At the DFT-r2SCAN level, BiSbO2S2 (Cmmm) (remark: doubtful: it includes the strain energy of another functional's geometry) shows a formation energy from the elements of -0.53 eV per atom. In the lab, BiSe (P-3m1) shows a formation enthalpy of -0.2389 eV/atom (298.15 K). According to PBE+D3(BJ), BiSe (P21/c) has a formation energy from the elements of -0.20 eV per atom. At the DFT-r2SCAN level, BeSc₂P₂S (P6̄m2) shows a formation energy from the elements of -1.13 eV per atom. According to vdW-DF2, Au₄In₇Sb (Amm2) (remark: doubtful: it includes the strain energy of another functional's geometry) has a formation energy from the elements of 0.13 eV per atom. According to DFT-PBEsol, Ti₂Ta₂NbIr₅ (P4/mmm) has a formation energy from the elements of -0.69 eV per atom. At the rev-vdW-DF2 level, FeNbSe₄ (P6̄m2) shows a formation energy from the elements of -0.55 eV per atom. At the PET-OMAD-S (machine-learned potential) level, Ti₃C₂ (R3m) shows a formation energy from the elements of -0.80 eV per atom. According to DFT-PBEsol, VTaSi2 (Pmmm) has a formation energy from the elements of -0.31 eV per atom. At the PET-MAD-S 1.6 (machine-learned potential) level, AgCdInSb2 (Cmc21) (remark: doubtful: it relaxed to a cell whose proportions differ from the given one's by over 8%) shows a formation energy from the elements of 0.03 eV per atom. According to DFT-r2SCAN, Nb₃Ge (Pm3̄m) has a formation energy from the elements of -0.23 eV per atom. According to DFT-r2SCAN, PtNiGeSi (P2₁/m) (remark: doubtful: it includes the strain energy of another functional's geometry) has a formation energy from the elements of -0.48 eV per atom. At the rev-vdW-DF2 level, PbGe₂C (P3m1) shows a formation energy from the elements of 0.52 eV per atom. According to DFT-PBE, ordered Ba₀.₅Sr₀.₅VS₃ (P6̄m2) has a formation energy from the elements of -1.31 eV per atom. According to r2SCAN+rVV10, ordered Ca₂AlTa₀.₅Nb₀.₅O₆ (I4/mmm) has a formation energy from the elements of -3.29 eV per atom. According to DFT-PBEsol, LiRuY₂ (Fm3̄m) has a formation energy from the elements of -0.23 eV per atom. According to DFT (LDA), TiWVN₃ (Imm2) (remark: doubtful: it includes the strain energy of another functional's geometry) has a formation energy from the elements of -1.27 eV per atom. At the DFT (LDA) level, AlB₃N₄ (C2/m) (remark: doubtful: it includes the strain energy of another functional's geometry) shows a formation energy from the elements of -1.34 eV per atom. At the DFT (LDA) level, CsS2O6 (R-3m) (remark: doubtful: it includes the strain energy of another functional's geometry) shows a formation energy from the elements of -1.16 eV per atom. At the DFT (LDA) level, CdScS₂Cl (P2/m) shows a formation energy from the elements of -1.23 eV per atom. At the PET-MAD-S 1.6 (machine-learned potential) level, Pb₄Bi₂PN (Amm2) shows a formation energy from the elements of 0.27 eV per atom. According to PET-OMat-S+D3(BJ) (machine-learned potential), In₂Ga₄AlP₇ (Imm2) has a formation energy from the elements of -0.35 eV per atom. Experiment gives AgF (Fm-3m) a formation enthalpy of -204.7 kJ/mol. According to DFT-PBEsol, rock-salt AgF (Fm3̄m) has a formation energy from the elements of -0.87 eV per atom. At the SCAN level, Cs₂PbPBr (Cmmm) shows a formation energy from the elements of -0.73 eV per atom. At the DFT-PBE level, ordered In₀.₂Al₀.₈Sb (R3m) shows a formation energy from the elements of -0.17 eV per atom.